Calculated properties

compound & system & functional & remark & result \\
\hline
reactant complex of the gas-phase oxidative addition Ru(chd)(CO)2 + H2O → RuH(chd)(OH)(CO)2 & singlet; chd: 1,3-cyclohexadiene & ωB97X-D3(BJ) & - & entropy change from the isolated reactants at 298 K and 1 bar -136.4 J/(mol K); Σq_Hirshfeld (atoms of reactant 1) -0.16 e \\
post-reactive complex for GaF3 + TiCl4 → GaClF2 + TiCl3F (ligand exchange, gas phase) & singlet & ωB97X-D3(BJ) & - & entropy change from the isolated reactants at 298 K and 1 bar -142.5 J/(mol K); internuclear distance R(Ga–Cl) of the additional bond between the two reactant fragments 2.21 Å; Ga-Cl MBO (additional reactant–reactant bond) 0.76; internuclear distance R(F–Ti) of the additional bond between the two reactant fragments 1.91 Å; F-Ti MBO (additional reactant–reactant bond) 0.52; Σq_Hirshfeld (atoms of reactant 1) -0.09 e \\
pre-reaction complex of the gas-phase reaction HF + Si(OH)(OSiH3)3 → H2O + SiF(OSiH3)3 & singlet; second reactant: a molecular model of a lone silanol; surface modeled: silica & ωB97X-D3(BJ) & - & entropy change from the isolated reactants at 298 K and 1 bar -141.6 J/(mol K); Σq_Hirshfeld (atoms of reactant 1) -0.04 e \\
product complex of the gas-phase protolysis CoCp2 + HCl → CoCpCl + CpH & doublet & ωB97X-D3(BJ) & - & entropy change from the isolated reactants at 298 K and 1 bar -132.3 J/(mol K); Σq_Hirshfeld (atoms of reactant 1) 0.26 e; α minus β electron population on the first reactant's atoms 0.97 \\
reactant complex for gas-phase oxidative addition of NH3 to RuCl4 to give RuH(NH2)Cl4 & singlet & ωB97X-D3(BJ) & a ground state's spin is unsure & entropy change from the isolated reactants at 298 K and 1 bar -146.6 J/(mol K) \\
intermediate of the gas-phase ligand exchange Rh(C2H4)2(acac) + AlH3 → RhH(C2H4)2 + AlH2(acac) & singlet, with both the old and the new bonds; acac: acetylacetonate & ωB97X-D3(BJ) & - & entropy change from the isolated reactants at 298 K and 1 bar -134.9 J/(mol K); internuclear distance R(Rh–Al) of the additional bond between the two reactant fragments 2.41 Å; Rh-Al MBO (additional reactant–reactant bond) 0.50; internuclear distance R(Rh–H) of the additional bond between the two reactant fragments 1.78 Å; Rh-H MBO (additional reactant–reactant bond) 0.33; Σq_Hirshfeld (atoms of reactant 1) -0.04 e \\
the product complex of the gas-phase silylation Pt(acac)2 + SiH4 → Pt(SiH3)(acac) + Hacac & singlet; Hacac: acetylacetone (enol), acac: acetylacetonate & ωB97X-D3(BJ) & - & entropy change from the isolated reactants at 298 K and 1 bar -115.1 J/(mol K); internuclear distance R(Pt–H) of the additional bond between the two reactant fragments 2.03 Å; Pt-H MBO (additional reactant–reactant bond) 0.30; Σq_Hirshfeld (atoms of reactant 1) 0.09 e \\
reactant complex of the gas-phase protolysis Cu(acac)2 + HCOOH → Cu(HCOO)(acac) + Hacac & doublet; Hacac: acetylacetone (enol), acac: acetylacetonate & ωB97X-D3(BJ) & - & entropy change from the isolated reactants at 298 K and 1 bar -153.5 J/(mol K); Σq_Hirshfeld (atoms of reactant 1) 0.04 e; α minus β electron population on the first reactant's atoms 1.00 \\
post-reaction complex of the gas-phase protolysis MoOF4 + HCl → MoOClF3 + HF & singlet & ωB97X-D3(BJ) & - & entropy change from the isolated reactants at 298 K and 1 bar -114.8 J/(mol K); Σq_Hirshfeld (atoms of reactant 1) -0.03 e \\
ligand-exchange intermediate for HfI4(g) + AlH(CH3)2(g) → HfHI3(g) + Al(CH3)2I(g) & singlet, with both the old and the new bonds & ωB97X-D3(BJ) & - & entropy change from the isolated reactants at 298 K and 1 bar -161.3 J/(mol K); internuclear distance R(Hf–Al) of the additional bond between the two reactant fragments 3.22 Å; Hf-Al MBO (additional reactant–reactant bond) 0.18; Σq_Hirshfeld (atoms of reactant 1) 0.07 e \\
reactant complex for gas-phase oxidative addition of SiH2Cl2 to Ru(CH2CHCH2)2 to give RuH(CH2CHCH2)2(SiHCl2) & singlet & ωB97X-D3(BJ) & - & entropy change from the isolated reactants at 298 K and 1 bar -185.4 J/(mol K); internuclear distance R(Ru–Cl) of the additional bond between the two reactant fragments 2.33 Å; Ru-Cl MBO (additional reactant–reactant bond) 0.82; internuclear distance R(C–Si) of the additional bond between the two reactant fragments 2.68 Å; C-Si MBO (additional reactant–reactant bond) 0.13; Σq_Hirshfeld (atoms of reactant 1) 0.38 e \\
an intermediate of the gas-phase ligand exchange ScCp2Cl + AlH3 → ScHCp2 + AlH2Cl & singlet, with both the old and the new bonds & ωB97X-D3(BJ) & - & entropy change from the isolated reactants at 298 K and 1 bar -165.2 J/(mol K); internuclear distance R(Sc–Al) of the additional bond between the two reactant fragments 3.02 Å; Sc-Al MBO (additional reactant–reactant bond) 0.22; Σq_Hirshfeld (atoms of reactant 1) 0.16 e \\
an intermediate of the gas-phase silylation Ir(CH2CHCH2)(CO)3 + SiH4 → Ir(SiH3)(CO)3 + CH3CHCH2 & singlet, whose only reacting bonds are the old Ir-C and the new Ir-Si & ωB97X-D3(BJ) & - & entropy change from the isolated reactants at 298 K and 1 bar -132.9 J/(mol K); internuclear distance R(Ir–H) of the additional bond between the two reactant fragments 1.62 Å; Ir-H MBO (additional reactant–reactant bond) 0.75; Σq_Hirshfeld (atoms of reactant 1) 0.14 e \\
an intermediate of the gas-phase ligand exchange Nb(CH3)3Cl2 + BH3 → NbH(CH3)3Cl + BH2Cl & singlet, with both the old and the new bonds & ωB97X-D3(BJ) & - & entropy change from the isolated reactants at 298 K and 1 bar -172.7 J/(mol K); internuclear distance R(Nb–B) of the additional bond between the two reactant fragments 2.33 Å; Nb-B MBO (additional reactant–reactant bond) 0.44; internuclear distance R(Nb–H) of the additional bond between the two reactant fragments 2.01 Å; Nb-H MBO (additional reactant–reactant bond) 0.27; Σq_Hirshfeld (atoms of reactant 1) 0.12 e \\
pre-reaction complex of the gas-phase reaction MoOF4 + SiH(NH2)3 → MoH(O)F3 + SiF(NH2)3 & singlet; second reactant: a molecular model of a hydride on nitride; surface modeled: silicon nitride & ωB97X-D3(BJ) & - & entropy change from the isolated reactants at 298 K and 1 bar -167.1 J/(mol K); internuclear distance R(Mo–N) of the additional bond between the two reactant fragments 2.40 Å; Mo-N MBO (additional reactant–reactant bond) 0.41; Σq_Hirshfeld (atoms of reactant 1) -0.16 e \\
intermediate of the gas-phase protolysis PtCl2(CO)2 + CH3CH(CH3)OH → Pt(CH3CH(CH3)O)Cl(CO)2 + HCl & singlet, whose only reacting bonds are the old H-O and the new Pt-O & ωB97X-D3(BJ) & - & entropy change from the isolated reactants at 298 K and 1 bar -179.5 J/(mol K); Σq_Hirshfeld (atoms of reactant 1) -0.15 e \\
intermediate of the gas-phase ligand exchange Ir(acac)(cod) + AlH3 → IrH(cod) + AlH2(acac) & singlet, with both the old and the new bonds; acac: acetylacetonate, cod: 1,5-cyclooctadiene & ωB97X-D3(BJ) & - & entropy change from the isolated reactants at 298 K and 1 bar -138.5 J/(mol K); internuclear distance R(Ir–Al) of the additional bond between the two reactant fragments 2.40 Å; Ir-Al MBO (additional reactant–reactant bond) 0.64; internuclear distance R(Ir–H) of the additional bond between the two reactant fragments 1.72 Å; Ir-H MBO (additional reactant–reactant bond) 0.50; Σq_Hirshfeld (atoms of reactant 1) -0.12 e \\
the reactant complex of the gas-phase protolysis RhCl(PF3)2 + CH3OH → Rh(CH3O)(PF3)2 + HCl & singlet & ωB97X-D3(BJ) & - & entropy change from the isolated reactants at 298 K and 1 bar -165.4 J/(mol K); Σq_Hirshfeld (atoms of reactant 1) -0.17 e \\
reactant adduct in the vapor-phase protolysis step TiI4 + CH3OH → Ti(CH3O)I3 + HI & singlet & ωB97X-D3(BJ) & - & entropy change from the isolated reactants at 298 K and 1 bar -138.5 J/(mol K); Σq_Hirshfeld (atoms of reactant 1) -0.19 e \\
post-reactive complex for RhCl(PF3)2 + Si2H6 → RhH(PF3)2 + SiH3SiH2Cl (ligand exchange, gas phase) & singlet & ωB97X-D3(BJ) & - & entropy change from the isolated reactants at 298 K and 1 bar -177.1 J/(mol K); r(Rh-Si) for the shorter additional inter-reactant bond 2.42 Å; Rh-Si Mayer bond index for the shorter of the additional bonds between the reactant fragments 0.57; d(Rh–Si) of the longer extra bond linking the two reactants 2.50 Å; Mayer bond order of the longer additional Rh-Si bond between the two reactants 0.49; r(Rh-H) for the shorter additional inter-reactant bond 1.72 Å \\
the reactant complex of the gas-phase ligand exchange MoCp(CO)2(NO) + AlH3 → MoH(CO)2(NO) + AlH2Cp & singlet & ωB97X-D3(BJ) & - & entropy change from the isolated reactants at 298 K and 1 bar -147.2 J/(mol K); internuclear distance R(O–Al) of the additional bond between the two reactant fragments 2.01 Å; O-Al MBO (additional reactant–reactant bond) 0.43; Σq_Hirshfeld (atoms of reactant 1) 0.29 e \\
an intermediate of the gas-phase ligand exchange AlCl3 + Al(C2H5)3 → Al(C2H5)Cl2 + Al(C2H5)2Cl & singlet, with both the old and the new bonds & ωB97X-D3(BJ) & - & entropy change from the isolated reactants at 298 K and 1 bar -188.9 J/(mol K); interatomic distance of the additional Al···Al contact between the reactants 2.79 Å; Mayer bond order of the additional Al–Al bond between the two reactants 0.15; Σq_Hirshfeld (atoms of reactant 1) -0.12 e \\
intermediate of the gas-phase ligand exchange Ni(CH2CHCH2)Cp + AlH(CH3)2 → NiHCp + Al(CH2CHCH2)(CH3)2 & singlet, with both the old and the new bonds & ωB97X-D3(BJ) & - & entropy change from the isolated reactants at 298 K and 1 bar -186.8 J/(mol K); internuclear distance R(Ni–Al) of the additional bond between the two reactant fragments 2.67 Å; Ni-Al MBO (additional reactant–reactant bond) 0.25; Σq_Hirshfeld (atoms of reactant 1) 0.10 e \\
product complex of the gas-phase reaction WF6 + Si(OH)(NH2)3 → W(OSi(NH2)3)F5 + HF & singlet; second reactant: a molecular model of a silanol on nitride; surface modeled: silicon nitride & ωB97X-D3(BJ) & - & entropy change from the isolated reactants at 298 K and 1 bar -152.1 J/(mol K); Σq_Hirshfeld (atoms of reactant 1) -0.23 e \\
post-reaction complex of the abstraction ZrF4 + SiH3 → ZrF3 + SiH3F in the gas phase & doublet & ωB97X-D3(BJ) & - & entropy change from the isolated reactants at 298 K and 1 bar -117.4 J/(mol K); Σq_Hirshfeld (atoms of reactant 1) -0.27 e; α minus β electron population on the first reactant's atoms 0.99 \\
ligand-exchange intermediate for Al(CH3)2Cl(g) + AlI3(g) → Al(CH3)ClI(g) + Al(CH3)I2(g) & singlet, with both the old and the new bonds & ωB97X-D3(BJ) & - & entropy change from the isolated reactants at 298 K and 1 bar -187.0 J/(mol K); interatomic distance of the additional Al···Al contact between the reactants 2.80 Å; Mayer bond order of the additional Al–Al bond between the two reactants 0.17; Σq_Hirshfeld (atoms of reactant 1) 0.00 e \\
intermediate of the gas-phase ligand exchange Ru(CH3)Cp(CO)2 + AlH3 → RuH(CH3)(CO)2 + AlH2Cp & singlet, with both the old and the new bonds & ωB97X-D3(BJ) & - & entropy change from the isolated reactants at 298 K and 1 bar -146.8 J/(mol K); internuclear distance R(Ru–Al) of the additional bond between the two reactant fragments 2.44 Å; Ru-Al MBO (additional reactant–reactant bond) 0.55; internuclear distance R(Ru–H) of the additional bond between the two reactant fragments 1.75 Å; Ru-H MBO (additional reactant–reactant bond) 0.41; Σq_Hirshfeld (atoms of reactant 1) -0.04 e \\
post-reactive complex for BBr3 + AlH3 → BHBr2 + AlH2Br (ligand exchange, gas phase) & singlet & ωB97X-D3(BJ) & - & entropy change from the isolated reactants at 298 K and 1 bar -133.4 J/(mol K); internuclear distance R(B–Al) of the additional bond between the two reactant fragments 2.44 Å; B-Al MBO (additional reactant–reactant bond) 0.22; internuclear distance R(B–H) of the additional bond between the two reactant fragments 1.27 Å; B-H MBO (additional reactant–reactant bond) 0.60; internuclear distance R(Br–Al) of the additional bond between the two reactant fragments 2.35 Å \\
post-reactive complex for IrF6 + Al(C2H5)3 → Ir(C2H5)F5 + Al(C2H5)2F (ligand exchange, gas phase) & quartet & ωB97X-D3(BJ) & - & entropy change from the isolated reactants at 298 K and 1 bar -135.9 J/(mol K); r(F-Al) for the shorter additional inter-reactant bond 1.76 Å; F-Al Mayer bond index for the shorter of the additional bonds between the reactant fragments 0.73; d(F–Al) of the longer extra bond linking the two reactants 1.92 Å; Mayer bond order of the longer additional F-Al bond between the two reactants 0.47; Σq_Hirshfeld (atoms of reactant 1) -0.53 e \\
the product complex of the gas-phase abstraction Ni(tmeda)Cl2 + OH → Ni(CH3N(CH3)CH2CHN(CH3)CH3)Cl2 + H2O & doublet; tmeda: tetramethylethylenediamine & ωB97X-D3(BJ) (ωB97X-V for some structures) & spin-contaminated & entropy change from the isolated reactants at 298 K and 1 bar -120.7 J/(mol K) \\
post-reaction complex of the abstraction AlH(CH3)2 + NH2 → AlH(CH2)(CH3) + NH3 in the gas phase & doublet & ωB97X-D3(BJ) & - & entropy change from the isolated reactants at 298 K and 1 bar -136.0 J/(mol K); internuclear distance R(Al–N) of the additional bond between the two reactant fragments 2.08 Å; Al-N MBO (additional reactant–reactant bond) 0.47; Σq_Hirshfeld (atoms of reactant 1) -0.15 e; α minus β electron population on the first reactant's atoms 0.98 \\
reactant complex of the gas-phase ligand exchange IrCp(CO)2 + Al(CH3)3 → Ir(CH3)(CO)2 + Al(CH3)2Cp & singlet & ωB97X-D3(BJ) & - & entropy change from the isolated reactants at 298 K and 1 bar -192.3 J/(mol K); internuclear distance R(Ir–Al) of the additional bond between the two reactant fragments 2.73 Å; Ir-Al MBO (additional reactant–reactant bond) 0.33; Σq_Hirshfeld (atoms of reactant 1) 0.39 e \\